DFT results

With r²SCAN+rVV10, we obtain for one adsorbed Ag atom on an Al(111) substrate a nearest-neighbour distance to Al at the preferred adsorption site of 2.58 Å, an adsorption height at the most stable site, measured from the clean surface's topmost atom of 1.96 Å, an absolute Hirshfeld spin moment of the adatom at its most stable site of 0.00 μB and an energy cost of moving from the fcc to the hcp hollow of 0.018 eV.

With rev-vdW-DF2, we obtain for a single Ir atom adsorbed on clean RuAl(110) a closest Al separation at the diffusion saddle point (lowest-barrier hop) of 2.32 Å, a transition-state height above the clean surface's topmost atom, for the lowest-barrier hop of 1.73 Å, a Bader charge in the transition state (TS) of the easiest hop of -1.04 e and a Hirshfeld spin moment (absolute value) of the diffusing adatom at the top of the lowest hopping barrier of 0.00 μB.

With r²SCAN+rVV10, we obtain for a single Co adatom on Ta(110) with Al in a quarter of its top layer (remark: the added element's arrangement is assumed) a nearest-neighbour distance to Al at the preferred adsorption site of 2.37 Å, an adsorption height at the most stable site, measured from the clean surface's topmost atom of 1.31 Å, an atoms-in-molecules (AIM) charge at the lowest-energy site of -1.06 e and an absolute Hirshfeld spin moment of the adatom at its most stable site of 1.55 μB.